Compound	Case	Method	m_Mn, magnetic moment of the Mn solute [Bohr magnetons]
Mn-decorated (202̄1)[12̄10] symmetric tilt grain boundary in hcp Ru	substituting for Ru, 1.39 solute atoms per nm²	PBEsol	2.87